Simulation summary

formula & symmetry & method & net magnetic moment [μB/atom] \\
\hline
tetragonal Co$_{2}$Fe$_{3}$Si$_{3}$ & #122 & DFT (r2SCAN) & 0.76 \\